First-principles data

compound & space group & case & theory & remark & result \\
\hline
fluorinated In$_2$O$_3$(111) (bixbyite) with 3.4 μ-F per nm² & - & recoil ejection of O from the surface, PKA: O, 3 O-In bonds to the surface, depth 0.63 Å below the highest atom, recoil energy 7.463 eV at polar angle 50° from the outward normal, random unblocked azimuth, 1.78 nm² cell, 0 K, single MD trajectory & r2SCAN molecular dynamics & - & pull-back force on O at 9.05 fs -0.81 eV/Å; pull-back force on O at 17.58 fs 2.09 eV/Å; pull-back force on O at 26.25 fs 1.96 eV/Å; pull-back force on O at 38.73 fs 1.66 eV/Å; pull-back force on O at 54.97 fs 0.79 eV/Å; pull-back force on O at 84.12 fs 0.21 eV/Å \\
BN & F-43m & Mg on B's site, in its lowest form at each charge & DD-r2SCAN & not checked against measurements & one third of the trace of the isotropic elastic dipole tensor, Tr(P)/3, in the -1 charge state with the Fermi energy at the valence-band edge (positive if the defect expands the lattice) 25.9 eV \\